Simulation summary

Crystal & Symmetry & Case & Theory & Remark & Result \\
\hline
CuSbS & Pnma & $\mathrm{Nb_{Sb}}$ defect, substitution level 1/8 & AM05 & doubtful: the moment doesn't fit the electron count, so bands are partly filled on this k-mesh & net spin moment of the cell 1.426 μB; largest spin moment on one atom 1.066 μB \\
InCu$_6$Ag & P-6m2 & $\mathrm{Mn_{Cu}}$ defect (site 1 of 2), substitution level 1/18 & r2SCAN & - & lattice constant a 5.365 Å; lattice constant c 4.341 Å; mean distance from the doped site to its 12 nearest neighbours 2.693 Å; change in volume per atom 1.263 % \\